monoclinic HfTi4N (hafnium titanium nitride) [C2/c, no. 15]
functional: DFT-r2SCAN
average volume per atom: 15.8 Å^3/atom

Bi3Ga5O12 [P2]
functional: DFT-r2SCAN
average volume per atom: 13.4 Å^3/atom